Simulation summary

Task: estimate the LAK on r2SCAN geometries result for an O atom (bonded to 2 In and 1 Ga; 3.96 Å from the defect) at an O vacancy (charge 0; the missing O was bonded to 2 In and 2 Zn; nearest metals In at 1.6 Å, In at 1.9 Å, Zn at 2.4 Å, Zn at 3.1 Å and Ga at 3.6 Å) in low-density amorphous InGaZnO4 (5.53 g/cm³) (remark: such values missed their lab check; a learned potential made the glass).
Answer: electric quadrupole coupling constant C_Q of the O-17 nucleus 5.64 MHz

Task: estimate the DFT-r2SCAN result for an O atom (bonded to 3 Ga; 3.35 Å from the defect) at an O vacancy (charge 0; the missing O was bonded to 3 Ga; nearest metals Ga at 1.7 Å, Ga at 1.9 Å, Ga at 3.1 Å, Ga at 3.2 Å and Ga at 3.7 Å) in a-Ga2O3 (remark: such values missed their lab check; a learned potential made the glass; includes a lasting rearrangement of the glass).
Answer: electric quadrupole coupling constant C_Q of the O-17 nucleus 6.57 MHz and quadrupole asymmetry parameter η 0.11

Q: What does LAK on r2SCAN geometries give for an O atom (bonded to 1 In, 1 Ga and 2 Zn at 1.88 to 2.18 Å) in amorphous In-Ga-Zn oxide (In:Ga:Zn = 2:2:1) (defect-free, quenched sample 5) (remark: such values missed their lab check; a learned potential made the glass)?
A: The electric quadrupole coupling constant C_Q of the O-17 nucleus is 2.45 MHz.

Task: estimate the DFT-r2SCAN result for an O atom (bonded to 1 In and 3 Zn; 3.31 Å from the defect) at an O vacancy holding one H (charge -1; as H on metal; the missing O was bonded to 2 In, 1 Ga and 1 Zn; nearest metals Ga at 1.8 Å, In at 1.9 Å, Zn at 2.6 Å, In at 3.0 Å and Ga at 3.6 Å) in a-In–Ga–Zn–O with cation ratio In:Ga:Zn = 1:3:2 (remark: such values missed their lab check; a learned potential made the glass; it may ionize in a larger cell; metals trap two of the electrons, and in HSE06 such forms are almost never as stable as charge +1).
Answer: electric quadrupole coupling constant C_Q of the O-17 nucleus -3.18 MHz and quadrupole asymmetry parameter η 0.23

Q: What does LAK on r2SCAN geometries give for an O atom (bonded to 2 In, 1 Ga and 1 Zn; 3.83 Å from the defect) at an O vacancy holding one H (charge +1; as H on metal; the missing O was bonded to 3 In; nearest metals In at 2.1 Å, In at 2.1 Å, In at 2.1 Å, Ga at 3.5 Å and In at 3.8 Å) in a-In–Ga–Zn–O with cation ratio In:Ga:Zn = 3:1:1 (remark: such values missed their lab check; a learned potential made the glass)?
A: The electric quadrupole coupling constant C_Q of the O-17 nucleus is 2.43 MHz.

Q: What does HSE06 on r2SCAN geometries give for an O atom (bonded to 1 Ga and 3 Zn; 2.62 Å from the defect) at an O vacancy (charge 0; the missing O was bonded to 1 Ga and 3 Zn; nearest metals Zn at 1.5 Å, Ga at 1.6 Å, Zn at 2.2 Å, Zn at 2.6 Å and Zn at 2.8 Å) in amorphous In-Ga-Zn oxide (In:Ga:Zn = 1:1:4) (remark: such values missed their lab check; a learned potential made the glass; includes a lasting rearrangement of the glass)?
A: The electric quadrupole coupling constant C_Q of the O-17 nucleus is -3.86 MHz.

Task: estimate the DFT-r2SCAN result for an O atom (neighbours Zn at 1.99 Å (which has 4 O), In at 2.05 Å (4 O), In at 2.12 Å (5 O), Zn at 2.12 Å (4 O); 3.0 Å from the defect) at an O vacancy (charge 0; the missing O was bonded to 1 In, 1 Ga and 1 Zn; nearest metals Ga at 1.6 Å, Zn at 1.6 Å, In at 2.0 Å, In at 3.5 Å and Ga at 3.6 Å) in amorphous In-Ga-Zn oxide (In:Ga:Zn = 2:1:2) (remark: such values missed their lab check; a learned potential made the glass).
Answer: electric quadrupole coupling constant C_Q of the O-17 nucleus 3.45 MHz and quadrupole asymmetry parameter η 0.23

Task: estimate the DFT-r2SCAN result for an O atom (bonded to 4 Zn; 3.42 Å from the defect) at an O vacancy holding two H (charge +2; as one H on metal and a hydroxyl; the missing O was bonded to 1 In and 3 Zn; nearest metals Zn at 1.9 Å, Zn at 2.2 Å, In at 2.3 Å, Zn at 2.8 Å and Zn at 3.1 Å) in amorphous In-Zn-O with In:Zn = 1:5 (remark: such values missed their lab check; a learned potential made the glass).
Answer: electric quadrupole coupling constant C_Q of the O-17 nucleus -2.21 MHz and quadrupole asymmetry parameter η 0.26

Task: estimate the LAK on r2SCAN geometries result for an O atom (bonded to 2 In and 1 Zn at 1.90 to 2.14 Å) in amorphous In-Zn-O with In:Zn = 1:2 (defect-free, quenched sample 2) (remark: such values missed their lab check; a learned potential made the glass).
Answer: electric quadrupole coupling constant C_Q of the O-17 nucleus 3.71 MHz

Q: What does DFT-r2SCAN give for an O atom (bonded to 3 In and 1 Zn; 3.17 Å from the defect) at an O vacancy holding two H (charge +2; as one H on metal and a hydroxyl; the missing O was bonded to 3 In and 1 Zn; nearest metals In at 2.1 Å, In at 2.1 Å, In at 2.6 Å, Zn at 2.7 Å and In at 3.6 Å) in a-In–Ga–Zn–O with cation ratio In:Ga:Zn = 5:1:3 (remark: such values missed their lab check; a learned potential made the glass; includes a lasting rearrangement of the glass)?
A: The electric quadrupole coupling constant C_Q of the O-17 nucleus is 2.72 MHz and the quadrupole asymmetry parameter η is 0.31.

Task: estimate the HSE06 on r2SCAN geometries result for an O atom (bonded to 2 In and 1 Zn at 1.84 to 2.16 Å) in a-In–Ga–Zn–O with cation ratio In:Ga:Zn = 2:1:1 (defect-free, quenched sample 6) (remark: such values missed their lab check; a learned potential made the glass).
Answer: electric quadrupole coupling constant C_Q of the O-17 nucleus 5.28 MHz

Task: estimate the DFT-r2SCAN result for an O atom (bonded to 1 In and 3 Zn at 1.94 to 2.20 Å) in a-In–Ga–Zn–O with cation ratio In:Ga:Zn = 1:1:2 (defect-free, quenched sample 1) (remark: such values missed their lab check; a learned potential made the glass; the sign means little, as η is near 1).
Answer: electric quadrupole coupling constant C_Q of the O-17 nucleus -1.66 MHz and quadrupole asymmetry parameter η 0.92

Task: estimate the DFT-r2SCAN result for an O atom (bonded to 1 In, 1 Ga and 1 Zn at 1.84 to 2.06 Å) in a-In–Ga–Zn–O with cation ratio In:Ga:Zn = 3:1:2 (defect-free, quenched sample 5) (remark: such values missed their lab check; a learned potential made the glass).
Answer: electric quadrupole coupling constant C_Q of the O-17 nucleus 5.57 MHz and quadrupole asymmetry parameter η 0.29

Task: estimate the DFT-r2SCAN result for an O atom (bonded to 1 In, 1 Ga and 1 Zn; to 2 In, 1 Ga and 1 Zn without the defect; 2.85 Å from the defect) at an O vacancy holding one H (charge +1; as H on metal; the missing O was bonded to 1 In, 1 Ga and 1 Zn; nearest metals Ga at 1.7 Å, Zn at 1.9 Å, In at 2.9 Å, Zn at 3.5 Å and Ga at 3.5 Å) in a-In–Ga–Zn–O with cation ratio In:Ga:Zn = 1:2:1 (remark: such values missed their lab check; a learned potential made the glass; includes a lasting rearrangement of the glass).
Answer: electric quadrupole coupling constant C_Q of the O-17 nucleus 2.96 MHz and quadrupole asymmetry parameter η 0.86

Task: estimate the DFT-r2SCAN result for an O atom (bonded to 3 Ga and 1 Zn at 1.83 to 2.24 Å) in amorphous Ga-Zn-O with Ga:Zn = 5:1 (defect-free, quenched sample 1) (remark: such values missed their lab check; a learned potential made the glass; the sign means little, as η is near 1).
Answer: electric quadrupole coupling constant C_Q of the O-17 nucleus 4.03 MHz and quadrupole asymmetry parameter η 0.99